Simulation summary

non-crystalline HfO$_{2}$ carrying 6.7 fluorine atoms per nm² of surface, surface Hf atom (bonded to 3 F and 3 O, and to Cl of the adsorbate; 2.6 Å below the adsorbate-free surface's top heavy atom) beside intact adsorbed TiCl4, at a coverage of 0.84/nm² by r2SCAN+rVV10 (remark: one small patch, and a learned potential made the glass; the surface is metastable, as it has a lower form; a bond of the surface opens) => Hf-F bond length (min) 1.91 Å, longest Hf-F bond distance 2.40 Å, Hf-O bond length (min) 1.98 Å, longest Hf-O bond distance 2.10 Å, d(Hf–Cl_ads) 2.89 Å